First-principles data

Ru substituting for Al at the (101)[010] symmetric tilt grain boundary in θ-CuAl2, 1.08 solute atoms per nm² / r²SCAN (remark: not checked against measurements; a lower structure of the clean boundary exists) / E<sub>seg</sub> at the most stable site vs. the same site type in bulk CuAl<sub>2</sub> (negative if bound): -0.53 eV